DFT results

| Compound | Symmetry | Case | Functional | Remark | Result |
|---|---|---|---|---|---|
| Er-doped polar orthorhombic ZrO₂ (Pca2₁) with Er on 6.25% of cation sites and charge-compensating vacancies on 1.56% of O sites | - | epitaxial constraint: polar phase (111), biaxial strain 0%, orientation of lowest energy for this phase, 1 SQS, Zr₃₀Er₂O₆₃ | DFT-r2SCAN | not checked against measurements | total energy relative to the ferroelectric orthorhombic (Pca2_1) film 0.0 meV per formula unit |
| interstitial H near the interface of SiO2 on Si0.75Ge0.25(110) strained to Si | - | 1.3 Å into the amorphous SiO2 from interface 1, bonded to 1 O at charge +1, bonded to 1 Si at charge -1 | DFT-HSE06 | one site in one model; its rebonding leaves an atom further out short of a bond; this method missed its lab check | ε(+1/-1) − E_VBM, Si₀.₇₅Ge₀.₂₅ 0.47 eV; EC − Et (+1/-1, Si₀.₇₅Ge₀.₂₅) 0.43 eV; defect level (+1/-1) above EV of a-SiO₂ 4.28 eV; CTL (+1/-1) depth below the a-SiO₂ CBM 3.19 eV |
| free-standing (-111) slab of monoclinic (P21/c) ZrO₂ with 6 cation layers | - | clean surfaces, 2 Dy substituting for Zr and 1 O vacancy per 44 Å² cell, dopants in the surface cation layer | r²SCAN on r²SCAN+rVV10 geometries | not checked against measurements | doping energy per Dy atom, bixbyite Dy₂O₃ source and m-ZrO₂ sink -0.266 eV per Dy; doping-induced change in the vacuum level difference (dopant-side surface minus opposite surface) -0.98 eV |
| decomposition of SiH₃CH₃* to CH₃* + SiH₃* on C54-structured TiSi₂(111) with Si termination and a precoverage of 3.7 N(CH₃)₂/nm² | - | 1.36 nm² surface supercell | harmonic transition-state theory on optB88-vdW//rev-vdW-DF2 | the same calculation in rev-vdW-DF2 missed its lab check on clean surfaces' barriers; the layer rearranges into a higher form than its reference, and a lower one may exist | log10 k_fwd (s⁻¹) at 200 °C -10.4; log10 k_fwd (s⁻¹) at 300 °C -6.8; log10 k_fwd (s⁻¹) at 400 °C -4.3; log10 of the reverse reaction rate per site in s⁻¹ at unit coverages and 300 °C -0.7; log10(sr) at 300 °C, with sr the reactive sticking coefficient without blocking by the layer -18.5 |
| AuAl2 | Fm-3m | P trapped at a vacancy of Au, P next to 8 Al, including the vacancy's formation, P taken from PH3 with release of H2, removed Au referred to the pure element | RPBE on rescaled r²SCAN geometries | not checked against measurements | heat of solution without zero-point correction 1.36 eV; ZPE-corrected solution energy (ZPE from r2SCAN) 1.17 eV |
| diamond (carbon) | - | Ge-vacancy complex (Ge_C–V_C), charge 0, spin 1, about D3d symmetry, nucleus: Ge with 6 C at 2.02 to 2.03 Å, part of the defect, 2.02 Å from the atom with the most spin | DFT-HSE06 | the isotropic part lacks core polarization | a_iso(⁷³Ge) 58.0 MHz; b(⁷³Ge) (hyperfine tensor with A∥ = a + 2b) -0.95 MHz |
| hafnon (hafnium silicate) | - | substitutional Co impurity at the Hf site, ground-state structure at each charge state q | DD-r²SCAN | not checked against measurements | (-1/-2) thermodynamic transition level above the valence band edge 3.21 eV; dε(-1/-2)/dP, referenced to the VBM 41 meV/GPa; pressure coefficient of the (-1/-2) transition level relative to the conduction band, as depth below the CBM -17 meV/GPa |
| zinc blende gallium arsenide | - | Cu-Si pair (Cu_Ga–Si_Ga), ground-state structure at each charge state q | DFT-HSE06 | - | thermodynamic transition level ε(0/-1) relative to the valence band maximum at a hydrostatic volumetric strain of -1.5% 0.281 eV; thermodynamic transition level ε(0/-1) relative to the valence band maximum at a hydrostatic volumetric strain of +1.5% 0.278 eV; ε(0/-1) − E_VBM at -2% (001) biaxial strain, lowest-energy orientation 0.259 eV; ε(0/-1) − E_VBM at +2% (001) biaxial strain, lowest-energy orientation 0.195 eV; ε(0/-1) − E_VBM for the lowest-energy orientation under [110] uniaxial stress at -1% strain 0.270 eV; ε(0/-1) − E_VBM for the lowest-energy orientation under [110] uniaxial stress at +1% strain 0.263 eV |
| amorphous mixed oxide of indium, gallium and zinc in the atomic proportions 1:3:2 | - | Zn atom (bonded to 5 O; 2.84 Å from the defect) at interstitial H (charge -1; as a hydroxyl; nearest metals Ga at 2.4 Å, Zn at 2.5 Å, In at 2.6 Å, Zn at 2.8 Å and Zn at 2.8 Å) | LAK on r²SCAN geometries | such values missed their lab check; a learned potential made the glass; metals trap two of the electrons, and in HSE06 such forms are almost never as stable as charge +1 | nuclear quadrupole coupling constant C_Q of ⁶⁷Zn -20.9 MHz |
| reactant complex of the gas-phase abstraction Rh(EtCp)(cod) + OH → Rh(cyclo[C(CH2CH2)CHCHCHCH])(cod) + H2O | - | doublet; cod: 1,5-cyclooctadiene | ωB97X-D3(BJ) | - | entropy with respect to the infinitely separated reactants (298 K, 1 bar) -139.5 J/(mol K); internuclear distance R(Rh–O) of the additional bond between the two reactant fragments 2.26 Å; order of the additional rhodium-oxygen bond between the two reacting species from Mayer analysis 0.64; sum of Hirshfeld charges on the atoms of the first reactant 0.35 e; sum of atomic spin populations over the first reactant 0.74 |
| unmodified HfO₂(001) in the monoclinic phase | - | ordered monolayer of the thiol C11H25NS (R-SH → RS* + H*, R = 11-aminoundecyl, H* on a surface anion), 1-molecule cell, 3.79 molecules/nm² | rev-vdW-DF2 | - | number of gauche dihedrals in the tail chains 0 per cell; avg. no. of bonds to substrate 2 per molecule; average length of the bonds between the molecule's sulfur and surface hafnium 2.79 Å |
| amorphous silicon oxycarbide with 9% C and without H, containing one interstitial Rh atom | - | ground-state site in each structural model, averaged over models | PBEsol on r²SCAN geometries | not checked against measurements; the glass is a bond-switching model; this method may prefer other sites | (+1/0) thermodynamic transition level above the valence band edge 1.66 eV |
| alpha-cristobalite SiO₂ (101) surface carrying 4.9 × 10¹⁴ single silanols/cm² | - | band of the bend of CH bonded to two C and Ru (mixed with the C-C stretch of CH bonded to two C and Ru; wag of CH2 bonded to two C; the highest in wavenumber of 8 such; 2 modes per cell) at the reacting site after the step Ru(chd)(CO)3 → Ru(chd)(CO)2* + CO (chd = 1,3-cyclohexadiene), 1.6 nm² supercell | DFT-PBEsol | not checked against measurements; the product may have lower forms | per-cell infrared absorption intensity for light polarized normal to the surface 4.7 km/mol |
| freestanding GeO₂ thin film with (001) surfaces and 6 cation layers derived from the orthorhombic α-PbO₂-type structure (Pbcn) | - | Miller indices referred to a 4.3 × 5.3 × 4.8 Å cell, 2×1 surface cell, 2 HF adsorbed per 46 Å² cell on each surface | one-shot HSE06 on r²SCAN+rVV10 orbitals and geometries | not checked against measurements | surface energy σ (mean of both faces, relative to the crystal and free HF at 0 K) 0.30 J m⁻²; total energy referenced to the bulk P42/mnm rutile phase and isolated HF molecules (T = 0 K) 187.7 meV per cation; E_rel of the parent bulk (ref. bulk rutile, P42/mnm) 115 meV per cation; integral adsorption energy per HF, starting from the uncovered film (negative for exothermic uptake) -1.297 eV |
| InF₃(01-12) | - | reaction In(CF3COO)* + 2 F* → In vacancy + InF2(CF3COO)(g) at a top In atom (originally bonded to 6 F), surface unit cell of 1.17 nm² | RPBE//r²SCAN+rVV10 | not checked against measurements | energy cost of releasing the etch product from the surface into the gas phase 3.27 eV |
| BH₃* → BH₂* + H* on Mo(321) precovered with 3.6 N(CH₃)₂/nm² | - | 1.11 nm² surface supercell | RPBE//rev-vdW-DF2 | - | activation barrier relative to the adsorbed reactant 0.02 eV; ΔEa,app (covered − clean), with gas-phase reference states 0.38 eV |